Computed values

| Compound | System | Functional | Remark | Result |
|---|---|---|---|---|
| amorphous phase of InGaZnO4 (270 K/ps quench) | O atom (bonded to 2 Ga and 2 Zn; 3.60 Å from the defect) at interstitial H (charge -1; as a hydroxyl; nearest metals Zn at 2.5 Å, In at 2.5 Å, In at 2.7 Å, Zn at 2.7 Å and Zn at 2.8 Å) | LAK on r2SCAN geometries | such values missed their lab check; a learned potential made the glass; the structure isn't a minimum in HSE06; it may ionize in a larger cell; metals trap two of the electrons, and in HSE06 such forms are almost never as stable as charge +1; includes a lasting rearrangement of the glass | quadrupole coupling C_Q of ¹⁷O 2.39 MHz |
| amorphous multicomponent oxide with In, Ga and Zn cations in a mole ratio of 4:2:3 | O atom (neighbours Ga at 1.84 Å (which has 3 O), Zn at 1.90 Å (4 O), In at 2.14 Å (5 O); 2.23 Å from the defect) at an O vacancy holding two H (charge 0; as two H on metals; the missing O was bonded to 2 In and 2 Ga; nearest metals Ga at 1.7 Å, Ga at 2.2 Å, In at 2.4 Å, In at 2.4 Å and Zn at 3.6 Å) | HSE06 on r2SCAN geometries | such values missed their lab check; a learned potential made the glass | quadrupole coupling C_Q of ¹⁷O 5.65 MHz; field-gradient asymmetry η 0.14 |
| amorphous multicomponent oxide with In, Ga and Zn cations in a mole ratio of 2:2:1 | O atom (bonded to 2 Ga and 1 Zn at 1.82 to 1.99 Å), quenched, defect-free, sample ID 7 | r2SCAN | such values missed their lab check; a learned potential made the glass | quadrupole coupling C_Q of ¹⁷O 5.09 MHz; field-gradient asymmetry η 0.33 |